HfO2(-111) (monoclinic, clean surface), Cl atom (bonded to 2 Hf of the surface) of reacted PCl3 (split into Cl2P (on Hf and O) and Cl (on Hf)), surface coverage 0.76 nm⁻² by r2SCAN on r2SCAN+rVV10 geometries (remark: other products may be lower) → ground-state q_Bader(Cl) -0.70 e, q_Bader(Cl) with the core hole (hole charge included) 0.01 e, increase in the adsorbate's Bader electron population with the core hole (an overestimate of the charge transfer) 0.23